DFT results

SCAN run on NaAcPo2 (R-3m), (11-20) surface, 9.6 Å film finished: ionization energy = 4.57 eV
r2SCAN run on AlTaZrC (P6_3mc), (10-10) surface, 10.9 Å slab finished: mean distance to the nearest neighbour = 2.338 Å, distance between the film's outermost nuclei = 9.688 Å, shortest distance between two atoms = 2.107 Å
r2SCAN run on ordered Ga0.4Al0.6 (R-3m), (10-11) surface, 7.5 Å slab finished: calculated band gap = 0.00 eV
r2SCAN-L run on RuTi5 (P6_3/mmc), (10-10) surface, 14.1 Å slab (remark: doubtful: it includes the strain energy of another functional's geometry) finished: surface energy = 1.68 J/m²
r2SCAN+D3(BJ) run on HfSSe (Cm) finished: formation energy = -1.73 eV per atom
r2SCAN run on GaIn6Ca (P4/mmm), neutral In vacancy (site 1 of 2), cell size N_atoms = 32 finished: density of states within about 0.4 eV of the Fermi level = 0.446 states/eV per atom
mBEEF run on B4PAsBiSb (Pm) (remark: doubtful) finished: electron effective mass = 0.32 electron masses
HSE06+D3(BJ) run on TaZrHf2S8 (P2/m) finished: density of states within about 0.4 eV of the Fermi level = 0.201 states/eV per atom
r2SCAN run on Au2PdMg4, (0001)-oriented slab, roughly 15 angstroms thick, using the ordered phase's crystallographic axes, outermost magnesium atoms replaced by silver finished: calculated band gap = 0.00 eV
SevenNet-l3i5 (machine-learned potential) run on Rh3Sc2Y (P4/mmm), neutral Rh vacancy (13-fold site), 24 atoms per supercell, pure elements as reference finished: formation energy = 1.92 eV
PBEsol run on IrGaAl4 (I41/amd) finished: bulk modulus = 102 GPa
HSE06 run on RhFe5 (C2/m) finished: magnetic moment = 2.58 μB per atom
HSE06 run on SrCuGe (P63/mmc), neutral Ge-on-Cu antisite, 24-atom cell finished: density of states within about 0.4 eV of the Fermi level = 0.291 states/eV per atom
HSE06 run on Al6CoRu5 (P4/mmm), neutral Ru vacancy (site 3 of 3), cell size N_atoms = 24 finished: density of states within about 0.4 eV of the Fermi level = 0.440 states/eV per atom
HSE06 run on ordered InTe0.5S0.5, two-dimensional crystal finished: calculated widest gap near the Fermi level = 1.673 eV, calculated gap between filled and empty levels = 1.673 eV
r2SCAN run on D0c AlPt3, Ga-on-Al substitution, site fraction 1/8 finished: substitution energy = 1.01 eV